Calculated properties

r2SCAN+rVV10 run on 3-atom Co cluster on bare CoSi2(111), ending in a Si-Co-Si trilayer, most stable configuration found, no reaction with the surface (remark: this method missed its lab check; the flat form isn't level; the reference is hcp Co, though this method puts fcc lower) finished: per-atom energy with the bulk metal as zero = -0.04 eV
PBEsol run on 4-atom Pd cluster on α-SiO2(101) (cristobalite) with a surface F density of 4.9 nm⁻², most stable configuration found, no reaction with the surface (remark: the same calculation in r2SCAN+rVV10 missed its lab check) finished: per-atom energy with the bulk metal as zero = 2.36 eV, cluster binding energy per atom with respect to atoms in vacuum (> 0 if bound) = 2.08 eV, dissociation energy into adsorbed 2-atom and 2-atom clusters = 3.26 eV